First-principles data

Crystal; Theory; K_0 [GPa]
chalcopyrite MgSnAs2; r2SCAN+rVV10; 55